CsAgPtF6 [P312] was studied in hybrid DFT (HSE06), where its calculated direct gap E_g,dir equals 4.261 eV.

Ga6Se5S [P3m1, #156] (at 3 gigapascals) was studied in rVV10, where its calculated direct gap E_g,dir equals 0.448 eV.